Computed values

| compound | symmetry | method | refractive index | birefringence | lab value |
|---|---|---|---|---|---|
| Nd$_4$Ti$_4$O$_9$Se$_5$ | No. 123 | r2SCAN, of the electrons alone, at long wavelengths | 2.724 | 0.302 | - |
| LuInF$_6$ | No. 148 | r2SCAN, of the electrons alone, at long wavelengths | 1.432 | 0.007 | - |
| V2Te4O13 | P21/c | r2SCAN, of the electrons alone, at long wavelengths | 2.163 | 0.142 | - |
| paraelectric antimony sulfide iodide | No. 62 | r2SCAN, of the electrons alone | 3.009 | 0.952 | SbSI (phase not stated): refractive index = 3.8 (single crystal, greatest principal value, typical value) |